At the harmonic transition-state theory on rev-vdW-DF2 level, the reaction HCOOH* → HCO* + OH* on Rh(111) precovered with 6.0 Cl per nm² (1.01 nm² cell) (remark: this method missed its lab check on clean surfaces' barriers; the barrier may be too high, as the path starts above the reactants' lowest state) shows a log10 of the forward rate constant in s⁻¹ at 200 °C of 0.7, a log10 of the forward rate constant in s⁻¹ at 300 °C of 2.7, a log10 of the forward rate constant in s⁻¹ at 400 °C of 4.1, a log10 of the reverse rate constant in s⁻¹ at 300 °C, per site at unit coverages of 7.8 and a log10 of the unblocked reaction probability per gas-surface encounter at 300 °C (no blocking by the layer) of -8.4. At the r2SCAN-D4//PBE0-D3(BJ) level, the gas-phase reaction TiCp2Cl2 + SiH4 → TiCp2HCl + SiH3Cl (remark: not checked against measurements) shows an enthalpy of activation, ΔH‡, at T = 298 K for a single step, with separated reactants as the zero of enthalpy of 115.9 kJ mol⁻¹. According to PBE0-D3(BJ)//ωB97X-D3(BJ), the gas-phase dissociation TaCl4(OtBu) → TaCl3(OtBu) + Cl (remark: not checked against measurements) has a 0 K bond dissociation energy of 3.93 eV. At the DFT-PBEsol level, a surface step running in the [011] direction on the (100) facet with aluminum termination of NiAl [Pm-3m] (unreconstructed, one layer high, from the vicinal (6 -1 1) surface with terraces 12.2 Å wide, lowest-energy edge termination in PBEsol at midway chemical potentials, whose least coordinated atom is Al with 7 neighbours, with 1 fewer Al atom per period than the crystal and its terraces would have, for the Ni atom with 8 neighbours within 2.98 Å) shows an outward relaxation perpendicular to the vicinal surface relative to the bulk-terminated position of -0.17 Å, an average change from bulk in the lengths of bonds to neighboring atoms of -4.2 % and an occupied d-band center relative to the Fermi level of -1.89 eV. At the harmonic transition-state theory on r2SCAN+rVV10//rev-vdW-DF2 level, the reaction Zn(C2H5)Cl* → ZnCl* + C2H5* on Ru(0001) (remark: the same calculation in rev-vdW-DF2 missed its lab check on barriers; only an estimate, as no saddle converged; a reactant or product has no intact minimum) shows a log10 of the reverse rate constant in s⁻¹ at 300 °C, per site at unit coverages of -6.8. At the transition-state theory on HSE06-D3(BJ)//r2SCAN+rVV10 level, the reaction Hf(NMe2)4 → HfC8H24N4(H)* (in which the surface's O-H bond parts, with what it took from the surface in brackets; Hf(NMe2)4 = tetrakis(dimethylamido)hafnium) at a full inhibitor layer of CF3COOH (bound by CF3COOH + OH* → C2O2F3* + H2O; 4.2 per nm²), less one molecule per cell, on amorphous HfO2 with 6.7 OH per nm² (1.19 nm² cell, gas at 10 Pa) (remark: not checked against measurements; from a constrained structure, not a true saddle; one patch of a glass that a learned potential made; the product can fall back, so it assumes a further step that takes 1 s; with estimated vibrations) shows a base-10 logarithm of the per-site net rate in s⁻¹ at 150 °C, assuming no competing reactions of -10.9, a base-10 logarithm of the per-site net rate in s⁻¹ at 250 °C, assuming no competing reactions of -12.8 and a base-10 logarithm of the per-site net rate in s⁻¹ at 350 °C, assuming no competing reactions of -14.1. At the LAK on r2SCAN geometries level, an O atom (bonded to 2 In and 2 Ga; 2.35 Å from the defect) at interstitial H (charge -1; as H on metal; nearest metals Ga at 1.7 Å, In at 1.8 Å, Zn at 2.7 Å, In at 3.2 Å and In at 3.3 Å) in amorphous InGaZnO_x (In/Ga/Zn molar ratio 3/1/1) (remark: such values missed their lab check; a learned potential made the glass; usually not the lowest form at this charge) shows a ¹⁷O quadrupole coupling constant (C_Q) of 2.05 MHz. At the DD-RSH-CAM level, titanium in an interstitial position in B-Ta₂O₅ (remark: a lower state may be missing; a further charge may be stable; this method missed its lab check) shows a highest stable charge state of 4 e. At the rev-vdW-DF2 level, the reaction NbCl5(g) + 11/2 Si2Cl6(g) + H2(g) → NbSi2(s) + 9 SiCl4(g) + 2 HCl(g) (remark: this method missed its lab check, putting depositions too far uphill) shows a reaction energy (electronic) of -0.80 eV, a thermodynamic driving force as ΔG of reaction at 200 °C, each gas at 1 bar of -2.71 eV, a thermodynamic driving force as ΔG of reaction at 300 °C, each gas at 1 bar of -3.06 eV and a thermodynamic driving force as ΔG of reaction at 400 °C, each gas at 1 bar of -3.39 eV. According to rev-vdW-DF2, MoO₂(acac)* on Mo(111) (acac: acetylacetonate) has a Bader charge on the adsorbate (net) of -2.41 e, a Δφ on adsorption at 1.55 nm² per adsorbate of -0.27 eV and a highest harmonic vibrational frequency of the adsorbate of 3030 cm^-1. At the transition-state theory on r2SCAN+rVV10 level, the reaction Mo(CO)6 → Mo(CO)5* + CO at a full inhibitor layer of 1,2,4-triazole (bound by triazole + NH2* → C2H2N3* + NH3; 3.4 per nm²), less one molecule per cell, on a-Si₃N₄ surface bearing 4.3 NH₂ groups and 4.3 NH groups per nm² (surface cell area 1.16 nm², p = 10 Pa) (remark: not checked against measurements; its edge-sharing tetrahedra may be unusually reactive; one patch of a glass that a learned potential made; the slab has a lower form; with estimated vibrations) shows a log₁₀ of the Arrhenius prefactor for the surface reaction starting from the adsorbed state, in s⁻¹, at 250 °C of 12.4 and a log10 of the surface reaction rate constant relative to the adsorbed state, k in s⁻¹, T = 250 °C of -3.2. According to r2SCAN + a Boltzmann size-effect model, Ti3SiC2 [P63/mmc] ((10-10) top surface, current in that plane and perpendicular to [-12-10], single crystal with fully diffuse surfaces) (remark: not checked against measurements; its bulk resistivity comes from a calculation that missed its lab check) has an electrical resistivity as a 5 nm thin film at 295 K of 33.4 μΩ·cm, an electrical resistivity as a 10 nm thin film at 295 K of 28.9 μΩ·cm and an electrical resistivity as a 20 nm thin film at 295 K of 26.3 μΩ·cm. According to rev-vdW-DF2//r2SCAN+rVV10, PH3 adsorbed on bare In0.5Ga0.5As(110) (coverage 0.69 per nm², intact) (remark: the same calculation in r2SCAN+rVV10 missed its lab check; the alloy is an ordered stand-in) has an electronic adsorption energy ΔE_ads, exothermic negative of -0.63 eV. At the DD-PBE0 level, an interstitial H₂ in amorphous InGaZnO_x (In:Ga:Zn = 1:4:1) (mean across sites adjacent to voids) (remark: a learned potential made the glass; not checked against measurements) shows an E_mig of the lowest-barrier single jump of H₂ at q = 0 of 1.12 eV and a smallest single-jump activation barrier for converting H₂ into one metal-coordinated H and one OH (q = 0) of 0.82 eV. At the scalar-relativistic r2SCAN level, an isolated pair of neutral Sc and Rh atoms (lowest electronic state found) shows a highest occupied one-electron energy level at an internuclear separation of 1.2 Å of -3.53 eV, a highest occupied one-electron energy level at an internuclear separation of 1.3 Å of -3.57 eV, a highest occupied one-electron energy level at an internuclear separation of 1.4 Å of -3.65 eV, a highest occupied one-electron energy level at an internuclear separation of 1.5 Å of -3.76 eV, a highest occupied one-electron energy level at an internuclear separation of 1.6 Å of -3.91 eV and a highest occupied one-electron energy level at an internuclear separation of 1.8 Å of -4.18 eV. At the r2SCAN ΔSCF on r2SCAN+rVV10 geometries level, a Sn atom (in C6H18N3Sn; bonded to 3 N, and to Ge of the surface) of reacted Sn(NMe2)4 (split into C6H18N3Sn (on Ge) and C2H6N (on Si)) on H-terminated Si₀.₅Ge₀.₅(100)-(2×1) (one H per dimer atom) (coverage 0.82 × 10¹⁴ cm⁻²) (remark: not checked against measurements; one random arrangement of the alloy; other products may be lower) shows a core-level Sn 3d5/2 binding-energy shift (relative to Sn bonded to 4 N in gaseous Sn(NMe2)4) of -1.13 eV, an initial-state part of the Sn 3d5/2 shift (relative to Sn bonded to 4 N in gaseous Sn(NMe2)4) of 0.53 eV and a final-state (screening) part of the Sn 3d5/2 shift (relative to Sn bonded to 4 N in gaseous Sn(NMe2)4) of -1.66 eV. At the DFT-PBEsol level, Sr/Ta co-substituted rutile TiO₂ (1 Sr and 2 Ta per 8 f.u., each replacing one Ti) (lowest-energy arrangement identified, zero stress, space group Cm (No. 8), axes of the ideal rutile cell with a ≤ b) (remark: not checked against measurements; the cell is polar, so this may be a frozen ferroelectric's response; undoped rutile TiO2 comes out much too soft; includes local shifts around the defects) shows a point-charge polarization with formal ionic charges of 16.0 μC cm⁻². At the DFT (r2SCAN) level, CdTe [F-43m] (under (111)[11-2] shear, all other stress components relaxed) shows a deformation energy (21% strain in shear) of 39.7 meV atom⁻¹, a deformation energy (24.5% strain in shear) of 51.7 meV atom⁻¹, a deformation energy (28% strain in shear) of 64.4 meV atom⁻¹, a deformation energy (31.5% strain in shear) of 78.0 meV atom⁻¹, a deformation energy (35% strain in shear) of 92.1 meV atom⁻¹ and a deformation energy (38.5% strain in shear) of 106.8 meV atom⁻¹. According to DFT (r2SCAN), TaN [P-6m2] (WC prototype, relaxed (0001)[1-100] shear at constant hydrostatic pressure P = −2 GPa, stress and strain referenced to the unsheared state at that pressure) has a change in volume when sheared to 1.4% strain of 0.0 %, a change in volume when sheared to 3.5% strain of 0.1 %, a change in volume when sheared to 7% strain of 0.4 %, a change in volume when sheared to 10.5% strain of 0.9 %, a change in volume when sheared to 12.2% strain of 1.2 % and a change in volume when sheared to 14% strain of 1.6 %. According to B2GP-PLYP-D3(BJ)//ωB97X-D3(BJ), the gas-phase dissociative ionization e⁻ + LaHEt2 → LaHEt⁺ + C2H5 + 2 e⁻ (remark: not checked against measurements) has a thermochemical threshold E_th(0 K) of 7.75 eV. At the r2SCAN+rVV10//rev-vdW-DF2 level, NH₃* dissociation to NH₂* + H* over Si-terminated HfSi(210) (lattice constants b < c < a) (remark: the same calculation in rev-vdW-DF2 missed its lab check) shows an E_TS − E_IS, with the adsorbed reactant as initial state of 1.28 eV and an E_TS relative to the gas-phase reactant of -0.15 eV. At the hybrid DFT (HSE06) level, lithium on a lattice site in C [Fd-3m] (remark: the host's gap may be too narrow) shows a transition level ε(2-/3-) measured from the VBM of 4.34 eV and a transition level ε(2-/3-) measured down from the CBM of 0.96 eV. At the optB88-vdW//rev-vdW-DF2 level, the elementary reaction *Al(Me-amd)(C₂H₅)₂ → *Al(Me-amd)(C₂H₅) + *C₂H₅ on Al₃Sc(111) (Al/Sc termination) (Me-amd: N,N'-dimethylacetamidinate) (remark: this method puts whole depositions too far uphill) shows a ΔE_r (each adsorbed species calculated separately) of -0.20 eV. According to r2SCAN+rVV10, Pca2₁ HfO₂ with 6.25% Si on the cation sites (Hf₃₀Si₂O₆₄ SQS (one configuration), (111) film, in-plane strain -1% biaxial, single domain, long axis labelled 1, polarization axis labelled 3 with its sense taken from the fluorite parent) (remark: not checked against measurements) has a 33 component of the piezoelectric stress tensor e of -1.69 C/m², a 31 component of the piezoelectric stress tensor e of -1.80 C/m², a 32 component of the piezoelectric stress tensor e of -1.37 C/m², a 15 component of the piezoelectric stress tensor e of -0.34 C/m² and a 24 component of the piezoelectric stress tensor e of 0.92 C/m². At the ωB97M-V//ωB97X-D3(BJ) level, gaseous GeMe2(tBu) (name: (tert-butyl)dimethylgermanium) shows a Ge 4p character of the orbital vacated on vertical ionization of 65 %, a C 2p character of the orbital vacated on vertical ionization of 13 %, a Ge 4s character of the orbital vacated on vertical ionization of 10 %, a H 1s character of the orbital vacated on vertical ionization of 8 % and a r_rms (ionized orbital, vertical ionization) of 1.9 Å. At the r2SCAN+rVV10 level, an O atom (in C3H8AlO2; bonded to H and Al) of the adsorbed product of the step O-AlMe(OiPr)* + H2O → O-Al(OH)(OiPr)* + CH4 (earlier: AlMe2(OiPr) monomer binds at O-H and loses Me as CH4) on α-cristobalite SiO₂ (101) with silanol number α_OH = 4.9 nm⁻² (single silanols) (coverage 0.61 × 10¹⁴ cm⁻²) (remark: the product may have lower forms) shows an O-H bond distance of 0.95 Å, an O-Al bond distance of 1.70 Å and a vertical offset Δz from the highest non-H atom of the pre-adsorption surface of 2.0 Å. At the HSE06 on r2SCAN+rVV10 geometries level, an unsupported (110) thin film of fluorite-structured CeO₂ (Fm-3m) with 4 cation layers (pristine surface) (remark: not checked against measurements) shows a surface energy γ (mean of both faces) of 1.12 J/m^2, an energy relative to the bulk cubic (fluorite, Fm-3m) phase of 729.0 meV per cation and a magnitude of the vacuum-level step across the film of 0.00 eV. At the PBE0-D3(BJ)//ωB97X-D3(BJ) level, the formation of the loosely bound complex AlCl₂(CO)⁻ and a free Cl atom by DEA to AlCl₃(CO) in the gas phase (remark: not checked against measurements) shows a thermochemical threshold E_th(0 K) of 3.03 eV. According to ωB97M-V/SMD//B3LYP-D4, the attack of HCl(aq) that breaks the Si–N bond of Si(NH₂)₃-NHSiH₃ (a cluster representing silicon nitride) (associative route in 1 M pre-associated etchant with 3 extra explicit solvent waters) (remark: this method missed its lab check; the change with temperature is unreliable; probably overstates the barrier, as another protonated group would leave first; ωB97M-V's Si-N barriers are far below those from measured etch rates) has a Δ‡G at 80 °C (greatest increase from the reactants or any preceding local minimum, counting those off the path) of 135.1 kJ mol⁻¹ and a per-bond log10 TST rate (rate in s⁻¹) for 1 M preassociated etchant at T = 80 °C of -7.1. At the optB86b-vdW on r2SCAN geometries level, vacancy-mediated copper diffusion in V₂N [P-31m] (replacing vanadium, with a vanadium-site vacancy as its partner) (remark: not checked against measurements) shows a solute–vacancy binding energy (positive = attractive) of 0.31 eV. According to ωB97M-V/SMD//B3LYP-D4, the fourth intermediate in the aqueous cleavage of the Si-N bond of Si(NH2)3-NHSiH3 (a cluster model of silicon nitride) by H2SO4 (3 further explicit waters, etchant at 1 mol/L, its parts already together, associative path; at this point: adduct) has a Si–N(leaving group) Wiberg bond index of 0.68, an IAO-derived charge of the silicon center of 1.73 e and a leaving-nitrogen IAO charge of -1.19 e. According to DFT (r2SCAN), a Ga atom (bonded to 4 O; 2.75 Å from the defect) at an O vacancy holding two H (charge +2; as one H on metal and a hydroxyl; the missing O was bonded to 3 Ga; nearest metals Ga at 1.8 Å, Ga at 1.8 Å, Ga at 2.6 Å, Ga at 3.1 Å and Ga at 3.5 Å) in Ga₂O₃ with an amorphous structure (remark: not checked against measurements; a learned potential made the glass; without the cell's charged background, about 0.2 eV higher per unit of positive charge; with the core hole its sign may differ) has an initial-state Ga 1s binding energy relative to the average for gallium in the defect-free film of 0.47 eV and a Ga 1s BE shift (initial state only, same atom, defective minus pristine) of 0.28 eV.